According to PW6B95-D3(BJ)//ωB97X-D3(BJ), the addition reaction Ta((CH₃)₃CN)(N(CH₃)₂)3 + SiH₂Cl₂ → Ta(SiH₂ClNC(CH₃)₃)(N(CH₃)₂)3Cl in the gas phase (remark: not checked against measurements) has a reaction enthalpy at 298 K of -114.6 kJ/mol.
According to ωB97M-V//ωB97X-D3(BJ), the formation of Hf(CH₃O)₃(HCHO) and HCl from Hf(CH₃O)₄ and a free Cl atom via gas-phase abstraction (remark: this method missed its lab check on transition metals' reaction enthalpies) has a reaction enthalpy at 298 K of -39.0 kJ/mol, a Gibbs energy of reaction at 100 °C and 1 bar of -61.3 kJ/mol, a Gibbs energy of reaction at 200 °C and 1 bar of -67.7 kJ/mol, a Gibbs energy of reaction at 300 °C and 1 bar of -74.3 kJ/mol and a Gibbs energy of reaction at 400 °C and 1 bar of -81.0 kJ/mol.